Computed values

At the r2SCAN level, Mg2CdZnS4 (Cm) shows an average distance from S to its 4 nearest neighbors of 2.448 Å. At the PBEsol level, CuInTeS (Cc) shows an average distance from S to its 4 nearest neighbors of 2.396 Å and an average distance from Te to its 4 nearest neighbors of 2.685 Å. According to r2SCAN, BeHgMg2S6Zn2 (C2) has an average distance from S to its 4 nearest neighbors of 2.377 Å. At the r2SCAN level, AgCdCuGeS3Se (P1) shows an average distance from S to its 4 nearest neighbors of 2.409 Å. According to r2SCAN+D3(BJ), ordered ZrTe2Se0.5S0.5 (Pm) has an average distance from S to its 4 nearest neighbors of 2.739 Å and an average distance from Se to its 4 nearest neighbors of 2.784 Å. According to r2SCAN, PbHg2ZnTeS3 (Pmm2) has an average distance from S to its 4 nearest neighbors of 2.639 Å. At the r2SCAN level, Cd2GaNaSSe3 (Cm) shows an average distance from S to its 4 nearest neighbors of 2.533 Å and an average distance from Se to its 4 nearest neighbors of 2.640 Å. According to r2SCAN, ordered Ag2SnSe1.5S0.5Te (P1) has an average distance from S to its 4 nearest neighbors of 2.499 Å. According to HSE06, Li3SSbSe3 (Cm) has an average distance from S to its 4 nearest neighbors of 2.419 Å and an average distance from Se to its 4 nearest neighbors of 2.548 Å. According to HSE06, Cd3In3P3SSe2 (Cm) has an average distance from S to its 4 nearest neighbors of 2.567 Å and an average distance from Se to its 4 nearest neighbors of 2.661 Å. At the r2SCAN level, CdLi2S3SiTe (Cm) shows an average distance from S to its 4 nearest neighbors of 2.406 Å. At the HSE06 level, Hg2Mg4S5Te (P1) shows an average distance from S to its 4 nearest neighbors of 2.505 Å.